crystal  case  method  remark  result
anti-aligned bilayer PtS$_{2}$ under interlayer sliding (initial stacking AbC AcB, final stacking AbC BaC)  registry given bottom first, anions in caps  LDA  the same calculation in r2SCAN+rVV10 missed its lab check  domain wall (DW) width (shear type, Frenkel-Kontorova estimate) 2.73 nm
amorphous InGaZnO4 of low density (5.24 g/cm³)  O atom (bonded to 1 In, 1 Ga and 1 Zn; 3.05 Å from the defect) at interstitial H (charge -1; as a hydroxyl; nearest metals Ga at 2.4 Å, Zn at 2.5 Å, Ga at 3.1 Å, Ga at 3.6 Å and Zn at 3.6 Å)  HSE06 on r2SCAN geometries  such values missed their lab check; a learned potential made the glass; it may ionize in a larger cell; metals trap two of the electrons, and in HSE06 such forms are almost never as stable as charge +1; includes a lasting rearrangement of the glass  oxygen-17 quadrupolar coupling C_Q 5.79 MHz
NbCl$_{5}$ adsorbate on a hydroxylated monoclinic HfO$_{2}$($\bar{1}$11) surface with terminal and bridging OH coverages of 2.3 and 2.3 per nm², respectively  associative (non-dissociative) adsorption at 0.76 nm⁻²  r2SCAN+rVV10  a bond of the surface opens  minimum Cl-Hf distance between adsorbate Cl and surface Hf 2.60 Å; minimum Nb-O distance between adsorbate Nb and surface O 1.86 Å; shortest hydrogen bond donated by surface O-H groups, H···Cl distance 2.19 Å; largest Δd(Nb-Cl) on adsorption 0.254 Å
gaseous Zn(CH2SiMe3)Cl⁺  doublet, cation of: chloro(trimethylsilylmethyl)zinc  ωB97X-D3(BJ)  -  zero-point vibrational energy 3.742 eV
gas-phase dissociation Ru(CO)3(PMe3) → Ru(CO)3 + PMe3  -  r2SCAN-D4//ωB97X-D3(BJ)  not checked against measurements  bond dissociation energy at 0 K 2.24 eV
octamethylcyclotetrasiloxane adsorbed on bare Cu(111)  coverage 0.67 per nm², intact  rev-vdW-DF2  the same calculation in r2SCAN+rVV10 missed its lab check  adsorption energy, defined as E(adsorbate/surface) − E(surface) − E(free adsorbate) -0.71 eV
gaseous SiHFBr2⁺  doublet, cation of: dibromofluorosilane  ωB97X-D3(BJ)  -  largest ∠Br–Si–H 116 °; F-Si-H bond angle 115 °
amorphous In-Ga-Zn-O (In:Ga:Zn = 5:1:3)  In atom (bonded to 6 O; 3.01 Å from the defect) at an O vacancy holding one H (charge +1; as H on metal; the missing O was bonded to 3 In and 1 Zn; nearest metals Zn at 1.6 Å, In at 2.1 Å, In at 2.6 Å, Zn at 3.0 Å and In at 3.0 Å)  HSE06 on r2SCAN geometries  such values missed their lab check, which had only other elements; a learned potential made the glass  ¹¹⁵In quadrupole coupling C_Q (eQV_zz/h) 199 MHz